- Pd2AuIn4 in C2/m, +3% shear strain between [010] and [001]: DFT-HSE06 theoretical energy band gap 0.00 eV
- tetragonal IrInO4 in No. 109, on the lattice of IrAlO4: DFT-r2SCAN mean density of states in a window of roughly ±0.4 eV centred on E_F 0.421 states/eV per atom
- C40 vanadium disilicide in No. 181: DFT-r2SCAN phonon contribution to the basal-plane electrical resistivity at 300 K 68.88 μΩ-cm, c-axis resistivity due to electron-phonon scattering at 300 K 33.00 μΩ-cm, electron-phonon coupling parameter 0.404, conduction-electron mean free path at 300 K 4.315 nm; vs experiment: resistivity = 59.6 μΩ cm (CrSi2 type, single crystal, in the basal plane, 298 K), resistivity = 34.1 μΩ cm (CrSi2 type, single crystal, along c, 298 K)
- tetragonal Ti4WCu3 in No. 123: DFT-HSE06 mean density of states in a window of roughly ±0.2 eV centred on E_F 0.522 states/eV per atom, spin polarization P close to the Fermi level -1.09 %, maximum local spin moment 1.041 μB
- trigonal MgCd3Zn2Se6 in No. 156, +0.8% biaxial strain in the (11-20) plane: TM theoretical energy band gap 0.99 eV
- tetragonal Mg2Zr2Zn in No. 139: PET-MAD-S 1.6 (machine-learned potential) C44 56.98 GPa, Poisson's ratio (Voigt–Reuss–Hill average) 0.328, longitudinal sound velocity v_l (polycrystalline) 4.455 km s⁻¹, transverse acoustic velocity v_T in polycrystalline form 2.254 km s⁻¹, θ_D^el 273.9 K
- tetragonal LaCuP2 in No. 119, on the lattice of YCuP2: DFT-r2SCAN mean density of states in a window of roughly ±0.2 eV centred on E_F 0.204 states/eV per atom, avg. Fermi velocity v_F 4.560 10⁵ m/s
- tetragonal MnInGaTe4 in No. 82, on the lattice of MgInGaTe4: DFT-r2SCAN lowest optical-branch frequency at the BZ center (negative for an imaginary mode) 52.85 cm⁻¹
- monoclinic V2Se5 in No. 11: r2SCAN+D3(BJ) magnetization M 0.19 μB/atom
- cubic CrRu2Ga in No. 225, on the lattice of CrMn2Ga: DFT-PBEsol magnetization M 0.26 μB/atom
- rhombohedral ordered GaP0.4As0.2Sb0.4 in No. 160: PET-MAD-S 1.6 (machine-learned potential) bulk modulus K 62 GPa
- orthorhombic TiMo5IrAg in No. 25: DFT-PBEsol θ_D^el 362.0 K
- TiSi in Cmcm: DFT-PBEsol volume 14.5 Å³/atom
- orthorhombic MoIn2SbO8 in No. 65: DFT-PBEsol (remark: not the ground state) lowest optical-branch frequency at the BZ center (negative for an imaginary mode) 106.5 cm⁻¹
- YHfN2 in R-3m: DFT-PBEsol mean ρ_0 × λ over crystal directions 11.64 10⁻¹⁶ Ω m², ρλ perpendicular to the c-axis 12.17 10⁻¹⁶ Ω m², ρλ figure of merit for c-axis transport 10.71 10⁻¹⁶ Ω m², Poisson's ratio (Voigt–Reuss–Hill average) 0.206, longitudinal sound velocity v_l (polycrystalline) 6.766 km s⁻¹, transverse acoustic velocity v_T in polycrystalline form 4.116 km s⁻¹
- ZrV3C4 in Pm-3m: PET-OMAD-S (machine-learned potential) VRH shear modulus G 169.3 GPa, Hill-averaged Young's modulus 421.1 GPa, C11 554.8 GPa, C12 132.5 GPa, C44 146.1 GPa, Poisson's ratio (Voigt–Reuss–Hill average) 0.243
- tetragonal Ba2CrNbS4O2 in No. 139: MACE-MPA-0 (machine-learned potential) (remark: not the ground state) volume 20.4 Å³/atom
- Mg3HgTe4 in P-43m, +3% uniaxial strain along [001], other dimensions held: DFT-r2SCAN (remark: without LO-TO splitting) ω_max(Γ) 260 cm⁻¹
- tetragonal ordered Sr0.5Ca0.5La2InN in No. 139: DFT-PBEsol volume 25.8 Å³/atom
- monoclinic FeCoSi2 in No. 12: PET-OMat-S (machine-learned potential) largest normal-mode wavenumber at the simulation cell's Brillouin-zone center 365.1 cm⁻¹
- orthorhombic Ba3SSe2 in No. 71: PET-OMAD-S (machine-learned potential) bulk modulus K 40 GPa
- hexagonal BaAuSn in No. 194: OFR2 volume 31.0 Å³/atom
- cubic TiNbMoCu in No. 216, -0.5% biaxial strain in the (001) plane: TM mean density of states in a window of roughly ±0.2 eV centred on E_F 0.998 states/eV per atom, avg. Fermi velocity v_F 3.333 10⁵ m/s
- tetragonal Li2Ag2TiS4 in No. 121: r2SCAN+D3(BJ) static relative permittivity 7.7
- monoclinic BaAg2SnS2Se2 in No. 5, +1% biaxial strain in the (001) plane: PET-OMat-S+D3(BJ) (machine-learned potential) strain energy E_s 0.769 meV atom⁻¹, mean in-plane normal stress in the tension-positive convention 0.464 GPa
- rhombohedral CaPdAlGe in No. 160: DFT-r2SCAN bulk resistivity at room temperature 37.8 μΩ-cm
- tetragonal YZrSn in No. 129: optB88-vdW formation energy -0.58 eV per atom
- Ta3Mo2 in R-3m: DFT-HSE06 volume 16.8 Å³/atom
- monoclinic barium metatantalate in No. 12: HISS theoretical E_g^dir 6.530 eV; vs experiment: BaTa2O6 (tetragonal, P4/mbm): band gap = 3.8 eV
- trigonal TiV2MoN4 in No. 156: DFT-PBEsol crystal density 6.948 g/cm^3, average nearest-neighbour interatomic distance 2.074 Å, cell length a 2.779 Å, lattice constant c 10.78 Å, mean V-site bond distance (CN = 6) 2.056 Å
- monoclinic ordered Rb0.5K0.5CdAs in No. 12: DFT-HSE06 theoretical energy band gap 0.39 eV
- Y2Ga in I4/mmm: DFT-r2SCAN volume 26.5 Å³/atom